Computed values

The (100) surface of ScNi2P2 in I4/mmm (7.4 Å film) was studied in vdW-DF, where its work function equals 4.00 eV.